First-principles data

Task: estimate the r2SCAN+rVV10 result for YSr2Te3 (C2/m).
Answer: mean Bader charge (Sr) 1.42 e, mean Bader charge (Y) 1.75 e and mean Bader charge (Te) -1.53 e

Task: estimate the r2SCAN result for In2Ir2CoFeTi2 (P-4m2).
Answer: mean Bader charge (Ti) 1.46 e, mean Bader charge (Fe) -0.06 e, mean Bader charge (Co) -0.22 e, mean Bader charge (Ir) -1.72 e and mean Bader charge (In) 0.41 e

Q: What does r2SCAN give for Li5SbS4 (Immm)?
A: The mean Bader charge (Li) is 0.89 e, the mean Bader charge (Sb) is 1.27 e and the mean Bader charge (S) is -1.42 e.

Task: estimate the r2SCAN result for B2 NiSi (Pm-3m).
Answer: mean Bader charge (Ni) -0.34 e and mean Bader charge (Si) 0.34 e

Q: What does r2SCAN give for V2ThCaO8 (I-4m2)?
A: The mean Bader charge (Ca) is 1.66 e, the mean Bader charge (Th) is 2.87 e, the mean Bader charge (V) is 2.26 e and the mean Bader charge (O) is -1.13 e.

Task: estimate the r2SCAN+U result for NpInLiCl6 (P-31c).
Answer: mean Bader charge (Li) 0.92 e, mean Bader charge (In) 0.87 e, mean Bader charge (Np) 2.36 e and mean Bader charge (Cl) -0.69 e

Task: estimate the r2SCAN+rVV10 result for C2H8N2O3 (Pna21).
Answer: mean Bader charge (C) 0.27 e, mean Bader charge (H) 0.18 e, mean Bader charge (O) -0.58 e and mean Bader charge (N) -0.12 e

Task: estimate the r2SCAN+rVV10 result for Bi6PbTe10 (R-3m).
Answer: mean Bader charge (Pb) 0.74 e, mean Bader charge (Bi) 0.78 e and mean Bader charge (Te) -0.54 e

Q: What does r2SCAN give for AlRh3 (I4/mmm)?
A: The mean Bader charge (Rh) is -0.66 e and the mean Bader charge (Al) is 1.98 e.

Q: What does r2SCAN+rVV10 give for TiBi3Ag3Se8 (R-3m)?
A: The mean Bader charge (Ag) is 0.42 e, the mean Bader charge (Bi) is 1.11 e, the mean Bader charge (Ti) is 1.76 e and the mean Bader charge (Se) is -0.79 e.

Task: estimate the r2SCAN result for GaY (Pm-3m).
Answer: mean Bader charge (Y) 1.44 e and mean Bader charge (Ga) -1.44 e

Task: estimate the r2SCAN result for L21 SnVFe2.
Answer: mean Bader charge (Fe) -0.34 e, mean Bader charge (V) 0.84 e and mean Bader charge (Sn) -0.17 e

Q: What does r2SCAN give for Hf2ZrIr (Cmcm)?
A: The mean Bader charge (Hf) is 0.85 e, the mean Bader charge (Zr) is 0.98 e and the mean Bader charge (Ir) is -2.68 e.

Q: What does r2SCAN give for PtRh5Mn6 (Cmmm)?
A: The mean Bader charge (Mn) is 0.86 e, the mean Bader charge (Rh) is -0.79 e and the mean Bader charge (Pt) is -1.18 e.

Task: estimate the r2SCAN result for Ni12Sc2P7 (P-6).
Answer: mean Bader charge (Sc) 1.62 e, mean Bader charge (Ni) 0.10 e and mean Bader charge (P) -0.64 e

Q: What does r2SCAN give for Sr5Si2Sb (I4/mcm)?
A: The mean Bader charge (Sr) is 1.27 e, the mean Bader charge (Si) is -1.92 e and the mean Bader charge (Sb) is -2.19 e.